First-principles data

compound, space group, case, theory, remark, result
tetragonal TiMo5Al2, P-4m2, -, SevenNet-l3i5 (machine-learned potential), -, shear modulus (Hill average) 74.36 GPa; Young's modulus (Hill average) 201.0 GPa; elastic constant C11 348.2 GPa; elastic constant C12 188.7 GPa; elastic constant C13 155.3 GPa; elastic constant C33 341.9 GPa
orthorhombic CsKMgPb, Amm2, -, r2SCAN-L, -, energy of formation -0.19 eV/atom
"orthorhombic uranium(V,VI) oxide (U3O8)", Cmmm, starting from the C222 structure, rVV10+U, -, largest spin moment on one atom 0.861 μB; energy relative to the Cmmm structure -1.06 meV/atom
hexagonal Ti3Fe, P63/mmc, -, DFT-HSE06, -, theoretical band gap 0.00 eV
monoclinic C28H22O2S4, P21/c, at a pressure of 1 GPa, HSE06+D3(BJ), doubtful: the cell isn't fully relaxed, theoretical smallest direct gap 1.913 eV; hole mass (harmonic mean over directions) 1.290 m_e
BaLaC, P4/nmm, -, DFT-PBEsol, -, volume 29.6 Å³/atom
HfMnCoPt, Pmmm, -, DFT-r2SCAN, -, net moment 1.00 μB/atom
tetragonal titanium orthosilicate (TiSiO4), I-4m2, -, AM05, -, volume 10.1 Å³/atom